Simulation summary

crystal & space group & system & experiment & theory & remark & result \\
\hline
AgCO₃ & R3̄c & - & - & DFT (r2SCAN) & - & formation energy -0.93 eV/atom \\
AuLaTe₂ & Pnnm & - & - & DD-RSH-CAM & - & theoretical band gap 2.15 eV \\
CS2 & Pbcn & - & - & EV93 & - & hole mass (harmonic mean over directions) 1.623 m_e \\
AlIn₅N₄Sb₂ & P3m1 & - & - & hybrid DFT (HSE06) & - & theoretical band gap 0.00 eV \\
As₄B₂In₃Sb & Imm2 & - & - & PET-OMAD-S (machine-learned potential) & - & volume 22.6 Å³/atom \\
HgMn₄O₅ & I4/m & opposite spins on successive (001) layers & - & DFT (PBEsol) & - & volume 11.6 Å³/atom \\
MgMnSTe & P4/mmm & - & - & DFT (r2SCAN) & not the ground state & net magnetic moment 1.23 μB/atom \\
CaGeHg & P4/nmm & - & - & DFT-LDA & - & formation energy -0.50 eV/atom \\
1T-S₂Ta & - & - & - & HSE06+D3(BJ) & - & density of states within about 0.2 eV of the Fermi level 0.392 states/eV per atom; mean Fermi velocity 6.689 10⁵ m/s \\
Hf₃OPd & Cmcm & - & - & PET-OMat-S (machine-learned potential) & - & lowest optical phonon at the zone centre (negative if imaginary) 59.92 cm⁻¹ \\
W3CrB4 & Imm2 & +1.5% uniaxial strain along [100], other dimensions held & - & MACE-MPA-0 (machine-learned potential) & - & energy relative to the unstrained cell 3.917 meV/atom; uniaxial stress, positive in tension 8.256 GPa \\
Bi₂Hf₆Sn & P6̄2m & uniaxial [0001] strain of -3% & - & hybrid DFT (HSE06) & - & density of states within about 0.2 eV of the Fermi level 0.320 states/eV per atom \\
2H-NbS₂ & - & uniaxial [11̄00] strain of +1.5% & - & r2SCAN+D3(BJ) & - & volume 19.3 Å³/atom \\
GaYZn & P6̄m2 & - & - & DFT (PBEsol) & - & formation energy -0.60 eV/atom \\
C₁₀H₈Br₂Cl₂As₂Pt & P1̄ & - & - & r2SCAN+D3(BJ) & - & volume 13.7 Å³/atom \\
CsEuTe₂ & P6₃/mmc & +2.4% uniaxial deformation along [0001], cell otherwise fixed & - & DFT (r2SCAN) & - & density of states within about 0.2 eV of the Fermi level 0.842 states/eV per atom; spin polarisation near the Fermi level 75.48 %; largest spin moment on one atom 6.290 μB; energy relative to the unstrained cell 2.777 meV/atom; uniaxial stress, positive in tension 0.937 GPa \\
Al₂Co₈MoNb & P3m1 & - & - & DFT (PBEsol) & - & elastic constant C13 149.3 GPa; elastic constant C33 398.9 GPa; elastic constant C44 63.19 GPa; largest spin moment on one atom 0.703 μB; Poisson's ratio (Hill average) 0.327; longitudinal speed of sound in a polycrystal 6.538 km/s \\
AlFe₁₄Si & Cmmm & - & - & HSE12 & - & density of states within about 0.4 eV of the Fermi level 0.277 states/eV per atom; spin polarisation near the Fermi level -34.54 %; largest spin moment on one atom 3.016 μB \\
AuScTe₂ & I4̄2d & - & - & DFT (r2SCAN) & - & mean electron effective mass 0.66 m_e \\
Mn₂Pd₃ & I4/mmm & 120° spiral spin structure & Mn2Pd3 (phase not stated): ordered moment 4.3 μB (for Mn, neutron diffraction) & DFT (PBEsol) & - & density of states within about 0.4 eV of the Fermi level 0.524 states/eV per atom; largest spin moment on one atom 3.801 μB; energy relative to the parallel start -67.80 meV per Mn atom \\
B₅CSm & P4mm & - & - & HSE12s & - & theoretical band gap 0.00 eV \\
RbK4CuAs2 & R-3m & - & - & PET-MAD-S 1.6 (machine-learned potential) & - & elastic constant C44 4.09 GPa; Poisson's ratio (Hill average) 0.312; longitudinal speed of sound in a polycrystal 3.224 km/s; transverse speed of sound in a polycrystal 1.684 km/s; elastic Debye temperature 177.9 K \\
AlHf₃Ru₄ & R3̄m & - & - & PET-OMat-S (machine-learned potential) & - & bulk modulus 196 GPa \\
Br₄Cs₂Mn & I4/mmm & constrained to the Cs₂MnCl₄ lattice & - & hybrid DFT (HSE06) & - & theoretical band gap 3.21 eV \\